Calculated properties

ScAu4 (space group I4/m) (+2.4% uniaxial strain along [110], other dimensions held) was studied in HSE06, where its theoretical bandgap energy equals 0.00 eV.
Ge₃C (space group R-3m) (+2.4% biaxial strain in the (0001) plane, other dimensions held) was studied in HSE06, where its theoretical bandgap energy equals 0.00 eV.
Within HSEsol+SOC, Lu₃GaInN₅ (space group Imm2) is found to have a theoretical bandgap energy of 1.67 eV.
Within PBEsol, Cs2HfCl2I4 (space group C2/m) is found to have a theoretical bandgap energy of 2.33 eV.
tin selenide (space group I4/m) was studied in PBEsol, where its theoretical bandgap energy equals 0.63 eV. Experimentally, SnSe (orthorhombic distorted rock salt) has a band gap of 0.9 eV (300 K, indirect).
SrThBr₆ (space group R-3) was studied in HSE06, where its theoretical bandgap energy equals 5.53 eV.
FrPdSe₂ (space group Cmcm) was studied in r2SCAN+D3(BJ) (remark: doubtful: it relaxed to a cell whose proportions differ from the given one's by over 8%), where its theoretical bandgap energy equals 0.00 eV.
Sn₃S₅Te (space group P31m) was studied in HSE06, where its theoretical bandgap energy equals 1.65 eV.